BaNb4O6 (P4/mmm), Sr substituting for Ba, 1 in 4 by SG4 (remark: doubtful: it includes the strain energy of another functional's geometry) -> energy of substitution 0.3 eV
Hf6BGe2 (P31m, No. 157), Ta(Hf) (14-fold site), substitution level 1/18 by hybrid DFT (HSE06) -> energy of substitution -0.1 eV
AgAlSiS4 (I-4, No. 82), Ni(Al), substitution level 1/5 by SevenNet-0 (machine-learned potential) -> energy of substitution 2.9 eV
stannite-type copper cobalt tin selenide, Ge(Sn), substitution level 1/4 by DFT (PBEsol) -> energy of substitution 0.3 eV
Hf4ZrCu (P4/mmm, No. 123), Ta(Zr), substitution level 1/4 by DFT (r2SCAN) -> energy of substitution 0.5 eV
2H-tungsten ditelluride (P6_3/mmc, No. 194), As(W), substitution level 1/8 by DFT (PBEsol) (remark: doubtful: it includes the strain energy of another functional's geometry) -> energy of substitution 2.0 eV
MgTa2O6 (P42/mnm), Pt substituting for Mg, 1 in 4 by DFT (r2SCAN) -> energy of substitution 7.3 eV
Ca3Zn (Cmcm, No. 63), Zr(Ca) (6-fold site), substitution level 1/18 by hybrid DFT (HSE06) (remark: doubtful) -> energy of substitution 1.3 eV